{"compound": "SnBiF7", "space_group": "P21/c, monoclinic", "method": "DFT (r2SCAN)", "tin 5p occupation number per atom": 0.6, "VBM-referenced center of mass of the occupied Sn 5p partial DOS [eV]": -4.14, "fluorine 2p occupation number per atom": 5.6, "VBM-referenced center of mass of the occupied F 2p partial DOS [eV]": -2.61}
{"compound": "Pt9La2Sr", "space_group": "R-3m, rhombohedral", "method": "DFT (r2SCAN)", "average volume of strontium atoms by Bader partitioning [Å3]": 17.1, "average volume of lanthanum atoms by Bader partitioning [Å3]": 19.5, "average volume of platinum atoms by Bader partitioning [Å3]": 19.6}